MoNiP in P-62m, partner: Zn(0001), face: (0 0 1)
functional: a learned potential, on a structure that it relaxed and DFT didn't
adhesion work with the zinc (0001) surface predicted by a machine-learned interatomic potential on its own optimized geometry, without DFT optimization: 3.09 J/m2
wetting ratio with Zn(0001) from a machine-learned potential (structure relaxed with that potential, not with DFT): 2.57

tetragonal Ta5Ni4P4 in I4/m, partner: Zn(0001)
functional: a learned potential, on a structure that it relaxed and DFT didn't
adhesion work with the zinc (0001) surface predicted by a machine-learned interatomic potential on its own optimized geometry, without DFT optimization: 3.05 J/m2
wetting ratio with Zn(0001) from a machine-learned potential (structure relaxed with that potential, not with DFT): 2.54